{"formula": "α-cristobalite SiO2(101) with 4.9 single silanols per nm²", "case": "band of the symmetric Si-C stretch of CH3 bonded to Si (one mode per cell) at the reacting site after the step O-H* + SiMe3(NMe2) → O-SiMe3* + HNMe2, 1.6 nm² cell", "xc": "PBEsol", "remark": "not checked against measurements; the product may have lower forms; less sure, as it couples to atoms that were held; rough, from few k-points", "IR band intensity per simulation cell (sum over both field directions parallel to the surface) [km/mol]": 4.7}